Computed values

Within PBEsol on r²SCAN geometries, Ge substituted at the Nb position in non-crystalline NbN (site average) (remark: not checked against measurements; a learned potential made the glass; some hops differ from the host atom's; other atoms move most in some hops; some hops don't start from their lowest state; sites were chosen for an easy hop of the host's atom) is found to have an activation energy of the vacancy hop relative to Nb's own (barrier difference less binding) of -0.77 eV.